First-principles data

We ran rev-vdW-DF2 on C2H5(a) → CH3(a) + CH2(a) on the rhodium (211) surface (remark: not checked against measurements) and found that its ΔE of reaction with adsorbates at infinite separation is -0.04 eV.

When the reaction BuPO3H2 → C4H10O3P* + H* (by C-H scission; BuPO3H2 = butylphosphonic acid) on bare Pt(111) (1.07 nm² cell, gas at 10 Pa) is calculated with transition-state theory on rev-vdW-DF2//r2SCAN+rVV10 (remark: this method missed its lab check on sticking probabilities; assumes that the H is carried off; its electronic state is in doubt; with estimated vibrations), the log10(r_net / s⁻¹) per site at 150 °C, competing reactions neglected is 1.8, the log10(r_net / s⁻¹) per site at 250 °C, competing reactions neglected is 1.2, the log10(r_net / s⁻¹) per site at 350 °C, competing reactions neglected is 0.6 and the log10(r_net / s⁻¹) per site at 450 °C, competing reactions neglected is 0.2.

We ran DFT (LDA) on the 4H polytype of PbZrO3 (no external stress) (remark: not checked against measurements; the 4H hexagonal cell's phonons weren't tested) and found that its energy difference ΔE relative to the perovskite structure is 460.2 meV per formula unit.

When an O atom (bonded to 1 In and 2 Ga; 3.73 Å from the defect) at interstitial H (charge -1; as H on metal; nearest metals In at 1.8 Å, In at 2.6 Å, In at 3.2 Å, In at 3.4 Å and Ga at 3.4 Å) in amorphous In-Ga-Zn-O (In:Ga:Zn = 1:2:1) is calculated with DFT (r2SCAN) (remark: not checked against measurements; a learned potential made the glass; usually not the lowest form at this charge; without the cell's charged background, about 0.2 eV higher per unit of positive charge; with the core hole its sign may differ), the O 1s BE shift (initial state only) vs. mean O BE of the defect-free film is 0.26 eV and the initial-state oxygen 1s core-electron binding energy minus that of the same atom without the defect is 0.28 eV.

When the gas-phase dissociative electron attachment e⁻ + SnMe2(vinyl) → SnMe2⁻ + C2H3 is calculated with r2SCAN-D4//ωB97X-D3(BJ) (remark: not checked against measurements), the thermochemical reaction threshold ΔE(0 K) is 1.08 eV.

When As-site C in the core of the 30° As-core Shockley partial in GaAs in F-43m (Burgers vector 1/6⟨112⟩, line along ⟨110⟩, glide plane (111), core structure: glide set, with its core atoms paired along the line, one defect per 16.0 Å of line) is calculated with dielectric-dependent r2SCAN hybrid on r2SCAN geometries (remark: the same calculation in r2SCAN missed its lab check in Si; includes the potential of a charged line, which depends on the cell), the dislocation binding energy of the defect with charge -1, positive if attractive is 0.56 eV.

When the gas-phase reaction SbH2(SH) → SbH + H2S is calculated with PBE0-D3(BJ) (remark: not checked against measurements), the enthalpy change of the reaction at 298 K is 134.4 kJ mol⁻¹ and the reaction entropy at 298 K and 1 bar is 125 J/(mol K).

We ran DFT (PBEsol) on tetragonal (P42/nmc) HfO2 with Al on 12.5% of the cation sites and compensating vacancies on 3.12% of the O sites, with the dopants filling adjacent cation planes in turn, normal to the polar phase's a axis (Hf28Al4O62 cell at its equilibrium lattice parameters) (remark: not checked against measurements; the tetragonal cell is distorted, and is tetragonal only on average; the cell is held, and may deform if free) and found that its mean electronic dielectric constant is 4.90.

When an O atom (of a hydroxyl; neighbours Ga at 1.96 Å (which has 4 O), In at 2.20 Å (6 O), In at 2.49 Å (6 O); H at 0.982 Å; 0.98 Å from the defect) at interstitial H (charge +1; as a hydroxyl; nearest metals Zn at 2.4 Å, Ga at 2.5 Å, Ga at 2.6 Å, In at 2.8 Å and In at 3.0 Å) in low-density amorphous structure of InGaZnO4 at 4.75 grams per cubic centimetre is calculated with HSE06 on r2SCAN geometries (remark: such values missed their lab check; a learned potential made the glass; includes a lasting rearrangement of the glass), the electric quadrupole coupling constant C_Q of the O-17 nucleus is -5.24 MHz and the asymmetry parameter of the nuclear quadrupole interaction is 0.72.

When a surface O atom (bonded to H and Si, and to Al of the adsorbate; donating an H bond to O; level with the adsorbate-free surface's top heavy atom) beside intact adsorbed AlF3 on α-cristobalite SiO2(101) with 4.9 single silanols per nm² (coverage 0.61 per nm²) is calculated with PBEsol ΔSCF on r2SCAN+rVV10 geometries (remark: its lab check passed, but had no case like this), the O 1s core-level binding energy (CLBE, from the surface's pre-adsorption vacuum level, aligned to one measured peak) is 540.32 eV and the O 1s binding energy shift relative to the substrate peak is 2.37 eV.

We ran hybrid DFT (HSE06) on an O vacancy with added N near the interface of amorphous Al2O3 on bixbyite In2O3(001) (5.2 Å into the amorphous Al2O3 from interface 1) (remark: one site in one model; this method missed its lab check) and found that its isotropic part of the 14N hyperfine tensor at the atom with the largest spin, charge state +3 is 30.0 MHz.

When the H-transfer step CH3OH(ad) + hfac(ad) → CH3O(ad) + hfacH(ad) on the (0001) facet of Ru (Hhfac: hexafluoroacetylacetone (enol), hfac: hexafluoroacetylacetonate) is calculated with harmonic transition-state theory on RPBE//rev-vdW-DF2 (remark: a lower minimum lies just before the saddle), the log10 of the forward rate constant in s⁻¹ at 200 °C, per site at unit coverages is 9.0, the log10 of the forward rate constant in s⁻¹ at 300 °C, per site at unit coverages is 9.4 and the log10 of the forward rate constant in s⁻¹ at 400 °C, per site at unit coverages is 9.7.

When the reaction O-H* + MoF6 → O-MoF5* + HF on (0001) surface of β-Si3N4 with 6.0 OH and 6.0 NH groups per square nanometre (in-plane cell area 1.50 nm²) is calculated with r2SCAN+rVV10 (remark: the slab has a lower form), the d_TS(H–F) of the bond formed in the reaction is 1.14 Å, the d_TS(Mo–O) of the bond formed in the reaction is 2.01 Å, the O–H separation at the saddle point for the bond that breaks is 1.21 Å, the Mo–F separation at the saddle point for the bond that breaks is 2.34 Å, the lower limit of the transition-state imaginary frequency is 509 cm^-1 and the ΔZPE‡ relative to the separated reactants is -0.08 eV.

We ran DFT (LDA) on tetragonal (P42/nmc) ZrO2 with Be on 3.12% of the cation sites and compensating vacancies on 1.56% of the O sites (clamped to the polar phase's (111) plane at 0% biaxial strain, in its own lowest orientation, one quasi-random Zr31BeO63 cell) (remark: the same calculation in r2SCAN+rVV10 missed its lab check) and found that its mean static dielectric constant at fixed strain is 37.0, its strain-clamped static relative permittivity normal to the film, c axis at about 55° to the normal is 33.1, its minimum principal value of the static relative permittivity tensor at fixed strain is 21.3, its second-largest principal static permittivity at constant strain is 40.4 and its largest eigenvalue of the static dielectric tensor at fixed strain is 49.4.

When an unsupported 4-cation-layer HfO2 (101) slab cleaved from the tetragonal P42/nmc phase (Miller indices referred to a 3.6 × 3.6 × 5.2 Å cell, clean surface) is calculated with r2SCAN+rVV10 (remark: the same calculation in HSE06 missed its lab check; the k-mesh can miss a band edge), the bulk-referenced ionization potential (average of the two surfaces) is 7.69 eV.

We ran PBE0-D3(BJ) on gaseous Cd(OtBu)2 and found that its magnitude of the dipole moment is 1.50 D, its energy of the highest occupied molecular orbital is -7.11 eV, its calculated HOMO/LUMO gap, ΔE_H-L is 6.03 eV, its E_ZPVE is 655.2 kJ mol⁻¹, its standard-state entropy at 298 K is 518 J/(mol K) and its strongest IR band position (harmonic) is 1217 cm^-1.